First-principles data

compound, space group, theory, remark, result
Zr3C2As, "P6_3/mmc, hexagonal", DFT (r2SCAN), "metallic, and in good metals electrons carry most of the heat", electronic thermal conductivity by Wiedemann Franz at 300 K 26 W/(m K); bulk over shear modulus 1.51; longitudinal sound speed 7.23 km/s; transverse sound speed 4.28 km/s; mean sound speed 4.74 km/s; Debye temperature 569 K; minimum lattice thermal conductivity 1.4 W/(m K)
La7BiSb2N2, I4/mmm, r²SCAN+rVV10, -, "electrons per atom (filled shells, N 2p) 3.8; band centre from the Fermi level (filled shells, N 2p) -3.39 eV"
rubidium lead chloride (RbPbCl3), "R-3, rhombohedral", r²SCAN+rVV10, -, nearest neighbours (Pb–Cl) 2.86 Å; nearest neighbours (Rb–Cl) 3.20 Å
In5Ga4Sn, Cm, DFT (r2SCAN), -, states at Fermi level with spin-orbit coupling 0.39 per eV per atom
NpOS, "P4/nmm, tetragonal", DFT (r2SCAN), -, states at the Fermi level per eV per atom of its element (Np 6d) 0.018; states at the Fermi level per eV per atom of its element (Np 5f) 0.096; states at the Fermi level per eV per atom of its element (O 2p) 0.002; states at the Fermi level per eV per atom of its element (S 3p) 0.019
Ti2MnGa intermetallic, "P4/mmm, tetragonal", DFT (r2SCAN), -, states at the Fermi level 0.29 per eV per atom
Y3HfPd12, P4/mmm, DFT (r2SCAN), -, volume 16.8 Å³ per atom
Ti2SeS3, "Pm, monoclinic", r²SCAN+rVV10, -, bulk over shear modulus 1.45; longitudinal sound speed 4.52 km/s; transverse sound speed 2.71 km/s; mean sound speed 3.00 km/s; Debye temperature 328 K; minimum lattice thermal conductivity 0.75 W/(m K)
yttrium zinc silicide (Y3ZnSi2), "Pnma, orthorhombic", DFT (r2SCAN), -, volume 22.7 Å³ per atom
calcium aluminum nitride (Ca3Al2N4), "C2/m, monoclinic", r²SCAN shifted to the HSE06 gap, -, refractive index at 589 nm (at 17° from c) 2.22; refractive index at 589 nm (along b) 2.27; refractive index at 589 nm (at 58° from a) 2.38
La2Cu intermetallic, "I4/mmm, tetragonal", DFT (r2SCAN), "metallic, and in good metals electrons carry most of the heat", bulk over shear modulus 1.98; longitudinal sound speed 3.22 km/s; transverse sound speed 1.77 km/s; mean sound speed 1.97 km/s; Debye temperature 191 K; minimum lattice thermal conductivity 0.40 W/(m K)
Ag2Zn3Ga3 intermetallic, "C2/m, monoclinic", DFT (r2SCAN), -, plasma frequency 6.84 eV; rms Fermi velocity 10.9 ×10⁵ m/s; resistivity times mean free path 12.2 ×10⁻¹⁶ Ω m²; lowest plasma frequency 5.41 eV; highest plasma frequency 7.95 eV; resistivity times mean free path along best axis 9.56 ×10⁻¹⁶ Ω m²
Cs3H2Br, "P-3m1, trigonal", r²SCAN+rVV10, -, "electrons per atom (filled shells, Cs 5p) 6.0; band centre from the valence band top (filled shells, Cs 5p) -8.16 eV; electrons per atom (filled shells, H 1s) 1.6; band centre from the valence band top (filled shells, H 1s) -0.34 eV; electrons per atom (filled shells, Br 4p) 5.8; band centre from the valence band top (filled shells, Br 4p) -2.14 eV"
lanthanum zirconium tantalum nitride (LaZrTaN3), "P2_1/m, monoclinic", DFT (r2SCAN), -, quadrupole coupling size (Zr) 16.7 MHz; highest NQR line (Zr) 4.49 MHz; field gradient Vzz (Ta) 7.02 ×10²¹ V/m²; field gradient's asymmetry (Ta) 0.65; quadrupole coupling size (Ta) 538 MHz; highest NQR line (Ta) 110 MHz
Th6BSe3S2, "C2/m, monoclinic", DFT (r2SCAN), -, formation energy -1.65 eV per atom
In6Ga8Sn intermetallic, "R-3, rhombohedral", DFT (r2SCAN), -, mean Bader charge (In) 0.21 e; mean Bader charge (Ga) -0.15 e; mean Bader charge (Sn) -0.05 e